Calculated properties

the gas-phase dissociative ionization e⁻ + InHEt → InH⁺ + C2H5 + 2 e⁻ was studied in B2GP-PLYP-D3(BJ)//ωB97X-D3(BJ) (remark: not checked against measurements), where its thermochemical onset at 0 K equals 8.82 eV.

Within r2SCAN molecular dynamics, one impact of a neutral 25 eV Ar atom on monoclinic HfO2(-111) after fluorination to a coverage of 18.3 F/nm² (incident along the normal, aimed at a point 0.1 Å from the middle of the widest gap between the top atoms, on a line that passes 1.73 Å from F 1.0 Å above the top and 1.85 Å from F 0.3 Å above the top, slab at 0 K, depths below the host's highest atom, negative above it) (remark: one trajectory, not a mean) is found to have a net potential-energy increase ΔE_p after 39 fs of 7.46 eV, a net potential-energy increase ΔE_p after 48.8 fs of 7.16 eV, a net potential-energy increase ΔE_p after 59.2 fs of 7.76 eV, a net potential-energy increase ΔE_p after 69.4 fs of 10.14 eV, a net potential-energy increase ΔE_p after 79.7 fs of 9.67 eV and a net potential-energy increase ΔE_p after 90 fs of 9.25 eV.